DFT results

Q: What does PBEsol give for rhombohedral Mo6PbS8 in R-3 ((0001) biaxial strain, ε = +3%)?
A: The strain energy per atom is 12.43 meV/atom and the average in-plane stress (tensile positive) is 3.429 GPa.

Q: What does GFN1-xTB (tight binding) give for rhombohedral ordered Sn0.25Si0.75 in R3m (uniaxial strain ∥ [0001]: -3%)?
A: The strain energy per atom is 8.298 meV/atom and the uniaxial tensile stress (negative in compression) is -3.696 GPa.

Task: estimate the PET-MAD-S 1.6 (machine-learned potential) result for orthorhombic C2TaTi in Pmmn (applied [001]–[100] shear of +4.5%).
Answer: strain energy per atom 15.62 meV/atom and tangential stress 10.62 GPa

Q: What does rigid-ion Morse (force field) give for tetragonal cobalt(II) oxide (CoO) in I-4m2 (applied [110]–[001] shear of +3.6%) (remark: doubtful)?
A: The strain energy per atom is 3.001 meV/atom and the tangential stress is 2.227 GPa.

Q: What does PET-MAD-S 1.6+D3(BJ) (machine-learned potential) give for HfPtS4 in P2/m (+3% uniaxial strain along [100])?
A: The strain energy per atom is 1.570 meV/atom and the uniaxial tensile stress (negative in compression) is 0.736 GPa.

Task: estimate the PET-MAD-S 1.6 (machine-learned potential) result for tetragonal Au2LaSi2 in I4/mmm ((001) biaxial strain, ε = -1%).
Answer: strain energy per atom 2.097 meV/atom and average in-plane stress (tensile positive) -1.770 GPa

Q: What does PET-OMAD-S+D3(BJ) (machine-learned potential) give for monoclinic InSe in C2/m (+2.25% uniaxial strain along [010])?
A: The strain energy per atom is 2.129 meV/atom and the uniaxial tensile stress (negative in compression) is 1.184 GPa.

Task: estimate the PET-OMAD-S (machine-learned potential) result for orthorhombic NbRu3TaTi in Amm2 ((010) biaxial strain, ε = -1.2%).
Answer: strain energy per atom 4.533 meV/atom and average in-plane stress (tensile positive) -4.143 GPa

Task: estimate the PET-OMat-S (machine-learned potential) result for orthorhombic NbSi8Ti3 in Pmm2 (uniaxial strain ∥ [100]: +2%).
Answer: strain energy per atom 3.639 meV/atom and uniaxial tensile stress (negative in compression) 3.982 GPa

Task: estimate the PBE+rVV10L result for orthorhombic FeSSe in Pmn21 ((100) biaxial strain, ε = +2.4%).
Answer: strain energy per atom 14.91 meV/atom and average in-plane stress (tensile positive) 6.489 GPa

Q: What does PBEsol give for monoclinic ordered Sn0.125Si0.875 in Pm ((001) biaxial strain, ε = -0.5%)?
A: The strain energy per atom is 0.619 meV/atom and the average in-plane stress (tensile positive) is -0.923 GPa.

Q: What does PBEsol give for tetragonal HfO6Pb2Zr in P4mm ((110) biaxial strain, ε = -0.8%)?
A: The strain energy per atom is 1.873 meV/atom and the average in-plane stress (tensile positive) is -2.425 GPa.

Task: estimate the CHGNet 0.3.0 (machine-learned potential) result for trigonal InN3Sc2 in P-3m1 ((0001) biaxial strain, ε = +2%).
Answer: strain energy per atom 7.647 meV/atom and average in-plane stress (tensile positive) 4.990 GPa

Q: What does PET-OMAD-S (machine-learned potential) give for Pt2GeSi in Pmma (-1% biaxial strain in the (001) plane)?
A: The strain energy per atom is 2.556 meV/atom and the average in-plane stress (tensile positive) is -2.728 GPa.

Task: estimate the PBEsol result for a free-standing 2D crystal of hafnium trisulfide (HfS3) (ε_biax = +1.6% in plane).
Answer: strain energy per atom 4.457 meV/atom and mean in-plane 2D stress (positive = tensile) 2.051 N/m

Task: estimate the SevenNet-l3i5 (machine-learned potential) result for orthorhombic NbO4Ti in Pmn21 (+2.4% (100) biaxial strain, out-of-plane dimension fixed).
Answer: strain energy per atom 16.77 meV/atom and average in-plane stress (tensile positive) 8.923 GPa